Calculated properties

With DFT-r2SCAN, we obtain for cubic V$_{2}$WMo [Fm$\bar{3}$m, No. 225] (at 3 GPa) a mean density of states in a window of roughly ±0.2 eV centred on E$_{F}$ of 0.748 states/eV per atom and an average Fermi velocity of 6.058 10⁵ m/s.